Q: What does r2SCAN give for CsRb2GaF6 [P-1]?
A: The bulk modulus K is 33 GPa.

Task: estimate the GW (G0W0 from HSE06) result for ordered AgBr₀.₅I₀.₅ [P4₂cm].
Answer: calculated Eg^dir 3.760 eV

Task: estimate the MACE-MPA-0 (machine-learned potential) result for BAl3P3Sb [P3m1].
Answer: G_VRH 23.28 GPa, modulus of elasticity (Hill average) 63.60 GPa, second-order elastic constant C11 98.71 GPa, second-order elastic constant C12 59.50 GPa, second-order elastic constant C13 66.38 GPa and second-order elastic constant C33 148.3 GPa

Task: estimate the PET-OMat-S (machine-learned potential) result for In4B2N4AsP [Cm].
Answer: heat of formation -0.10 eV atom⁻¹

Q: What does PBEsol give for tantalum monophosphide [I4₁md] (-2.4% [001] uniaxial strain)?
A: The atomic volume is 15.3 A^3/atom.

Q: What does PBEsol+D3 give for SrGaPO [P3m1]?
A: The conduction-band effective mass is 0.30 mₑ.

Task: estimate the PBEsol result for Zr₂Pt₂GaP [I4̄2d] (remark: without LO-TO splitting).
Answer: highest-frequency Γ mode without LO–TO splitting 276 cm^-1

Task: estimate the r2SCAN result for Ag₄Sc [I4/m].
Answer: average DOS within approximately ±0.2 eV of the Fermi level 0.340 states/eV per atom, direction-averaged ωp 4.448 eV, in-plane Drude plasma frequency 4.420 eV, Drude plasma energy ħω_p along the c axis 4.503 eV, orientationally averaged ρλ figure of merit 15.82 10⁻¹⁶ Ω m² and ρλ perpendicular to the c-axis 16.15 10⁻¹⁶ Ω m²

Q: What does LDA give for CaNi₂Ga [P6₃/mmc]?
A: The calculated band gap Eg is 0.00 eV.

Task: estimate the AM05 result for La2SbSe [C2/m].
Answer: average DOS within approximately ±0.4 eV of the Fermi level 0.480 states/eV per atom

Task: estimate the N12 result for MgLu₃O [Pm3̄m].
Answer: atomic volume 20.5 A^3/atom

Q: What does PET-MAD-S 1.6 (machine-learned potential) give for InCu [P6₃/mmc] (pressure: 10 GPa)?
A: The minimum optical phonon frequency ω_min at the Γ point (imaginary modes negative) is 123.9 cm^-1.